Computed values

MACE-MPA-0 (machine-learned potential) predicts that Ca4FeO5 (100) (I4/m) (d_slab = 11.0 Å) has a surface formation energy of 0.95 J/m².

GGA-PBEsol gives Hf2PdSi2 (010) (C2/m) (d_slab = 7.8 Å) a surface formation energy of 2.46 J/m².

HSE gives Na3NbSe4 (001) (I-43m) (d_slab = 14.7 Å) a surface formation energy of 0.18 J/m².

PET-OMAD-S (machine-learned potential) gives TiPd4 (001) (I4/m) (d_slab = 7.7 Å) a surface formation energy of 1.86 J/m².

r²SCAN gives the (100) surface of In2Te (Cmcm) (4.3 Å film) a surface formation energy of 0.31 J/m².

PET-MAD-S 1.6 (machine-learned potential) predicts that Ti2NbRu6Al3 (10-10) (P-3m1) (d_slab = 11.1 Å) has a surface formation energy of 3.04 J/m².

GGA-PBEsol predicts that half-Heusler TiRhSb (110) (F-43m) (d_slab = 6.4 Å) has a surface formation energy of 1.80 J/m².

r2SCAN+SOC predicts that CaZrP2 (11-20) (R3m) (d_slab = 5.7 Å) (remark: doubtful: it includes the strain energy of another functional's geometry) has a surface formation energy of 1.34 J/m².

rMS-RPBEl gives PtCu3Zn (001) (C2/m) (d_slab = 16.5 Å) (remark: doubtful: it includes the strain energy of another functional's geometry) a surface formation energy of 1.35 J/m².

HSE gives the (100) surface of CrB-type NbB (Cmcm) (8.2 Å film) (remark: doubtful: it includes the strain energy of another functional's geometry) a surface formation energy of 4.26 J/m².

HSEsol gives MgNi2Al (110) (P4/mmm) (d_slab = 8.1 Å) (remark: doubtful: it includes the strain energy of another functional's geometry) a surface formation energy of 1.63 J/m².

LDA gives Pd5AgSn3 (11-20) (P6_3/mcm) (d_slab = 7.9 Å) (remark: doubtful: it includes the strain energy of another functional's geometry) a surface formation energy of 1.56 J/m².

r²SCAN gives FeB-type TiSi (110) (d_slab = 4.7 Å) a surface formation energy of 1.87 J/m².

HSE12s predicts that La3Cu2Zn7 (100) (C2/m) (d_slab = 4.4 Å) (remark: doubtful: it includes the strain energy of another functional's geometry) has a surface formation energy of 0.97 J/m².

PET-OMAD-S (machine-learned potential) gives InAl2BAs4 (11-20) (R3m) (d_slab = 5.9 Å) a surface formation energy of 0.47 J/m².

LDA predicts that Zn3Al (11-20) (R-3m) (d_slab = 4.2 Å) (remark: doubtful: it includes the strain energy of another functional's geometry) has a surface formation energy of 1.48 J/m².

HSE predicts that Y3Co2Ni (110) (P4/mmm) (d_slab = 9.4 Å) (remark: doubtful: it includes the strain energy of another functional's geometry) has a surface formation energy of 1.36 J/m².

r²SCAN predicts that PtBiSe (001) (P2_13) (d_slab = 6.4 Å) has a surface formation energy of 0.50 J/m².

WC predicts that the (11-20) surface of ZnIn4P4S (R3m) (4.1 Å film) (remark: doubtful: it includes the strain energy of another functional's geometry) has a surface formation energy of 0.54 J/m².

GGA-PBEsol gives CoNiSi4 (100) (Pmmn) (d_slab = 7.5 Å) a surface formation energy of 1.77 J/m².

optB88-vdW gives HfTi2C2N (110) (I4mm) (d_slab = 6.6 Å) (remark: doubtful: it includes the strain energy of another functional's geometry) a surface formation energy of 1.71 J/m².

MACE-MPA-0 (machine-learned potential) predicts that Si5C3 (11-20) (P3m1) (d_slab = 6.3 Å) has a surface formation energy of 1.58 J/m².

r2SCAN+SOC predicts that the (010) surface of Hf2Mo3Si4 (P21/c) (6.7 Å film) (remark: doubtful: it includes the strain energy of another functional's geometry) has a surface formation energy of 2.38 J/m².

SevenNet-0 (machine-learned potential) predicts that Sr2IrCuO6 (100) (I4/m) (d_slab = 5.3 Å) (remark: not the ground state) has a surface formation energy of 0.61 J/m².